crystal; system; theory; remark; combined contribution of all boron atoms to the net spin magnetisation [electrons]; combined contribution of all hydrogen atoms to the net spin magnetisation [electrons]; combined contribution of all nitrogen atoms to the net spin magnetisation [electrons]; combined contribution of all silicon atoms to the net spin magnetisation [electrons]
c-BN; pair made of silicon replacing boron and a hydrogen interstitial, +1 charge state, S = 1/2, near-C3v symmetry; r2SCAN on HSE06 geometries; this charge is never the stable one; 0.10; 0.46; 0.41; 0.03